crystal & case & functional & remark & result \\
\hline
O vacancy in the interface region of SiO2 on Si(001), model 2 & 5.2 Å deep in the a-SiO2 layer measured from interface 1, bonded to 2 Si & TASK & one site in one model; a metastable level in HSE06; the same calculation in HSE06 missed its lab check & E(+2/+1) − EV, with EV of Si 0.07 eV \\
interstitial H near the interfaces of the HfO2/SiO2 stack on Si(001) & 6.5 Å into Si, measured from interface 1, the upper (001) Si face in contact with SiO2, 2 Si bonds (q = +1), 1 Si bonds (q = -1) & DFT-HSE06 & one site in one model; its depth differs with its charge; this method missed its lab check & E(+1/-1) − EV, with EV of Si 0.79 eV; thermodynamic transition level (+1/-1), energy below the conduction band minimum of Si 0.34 eV; (+1/-1) charge transition level above the a-SiO2 VBM 4.76 eV; trap depth below the conduction band of amorphous SiO2, +1/-1 transition 2.71 eV; (+1/-1) charge transition level above the a-HfO2 VBM 4.00 eV; trap depth below the conduction band of amorphous HfO2, +1/-1 transition 1.55 eV \\